DFT results

In2NP(11-20) in P3m1, #156, 3.9 Å thick by WC => electron affinity 3.62 eV
As2Ga2InP(1 0 0) in I-4m2, #119, 6.1 Å thick by PBEsol => electron affinity 4.86 eV
magnesium germanium nitride(11-20) in P3m1, #156, 8.0 Å thick by SCAN => electron affinity 4.10 eV
Ge2Sb2Se5 in P-3m1, #164, 2D form, N = 2 layers by LDA => electron affinity 5.03 eV
chalcopyrite copper gallium diselenide(1 1 0), 7.9 Å thick by PBE+D3(BJ) => electron affinity 4.00 eV; vs measured: CuGaSe2 (I-42d): electron affinity 4 eV
Zn5Se2Te3 in R3m, (11-20) surface, 8.4 Å film by PBEsol => electron affinity 3.59 eV
Na2S in Pnma, (010) surface, 10.8 Å film by r2SCAN => electron affinity 1.91 eV
Ge3Si2Sn(0 1 0) in Imm2, #44, 18.2 Å layer with hydrogen surface passivation by HSEsol => electron affinity 3.54 eV
orthorhombic perovskite strontium hafnate(1 0 0) in Pnma, #62, 11.5 Å thick by LDA => electron affinity 2.18 eV
AsBrPt in P3m1, #156, 2D form, N = 4 layers by PBEsol (remark: doubtful) => electron affinity 4.04 eV
tungsten molybdenum selenide (WMoSe4) in Pmmn, #59, 2D form, N = 2 layers by rev-vdW-DF2 => electron affinity 4.10 eV
indium gallium selenide (In3GaSe4) in Cm, #8, 2D form, 1L by PBEsol+D3(BJ) (remark: doubtful) => electron affinity 4.49 eV
ZnTe in F-43m, (110) surface, 8.6 Å film by PBE => electron affinity 3.24 eV; vs measured: ZnTe (cubic, F-43m): electron affinity 3.5 eV
Ti3O5 in Cmcm, (001) surface, 5.0 Å film by r2SCAN => electron affinity 3.67 eV
InGaAs2 in P3m1, (11-20) surface, 8.3 Å film by HSE06 => electron affinity 3.56 eV
yttrium scandium nitride (YSc2N3) in Cmcm, #63, (0 0 1) surface, 4.7 Å thick by PBE => electron affinity 2.39 eV